According to binary-encounter-Bethe (BEB) theory on Hartree-Fock orbitals with an ωB97M-V threshold, gaseous TaF4(NHMe) (name: tetrafluoro(methylamido)tantalum) (remark: not checked against measurements; Hartree-Fock's electronic state may differ from DFT's) has a total electron impact ionisation cross-section at 12 eV of 0.166 Å², a total electron impact ionisation cross-section at 15 eV of 0.489 Å², a total electron impact ionisation cross-section at 20 eV of 1.75 Å², a total electron impact ionisation cross-section at 30 eV of 5.38 Å², a total electron impact ionisation cross-section at 50 eV of 9.20 Å² and a total electron impact ionisation cross-section at 70 eV of 10.8 Å².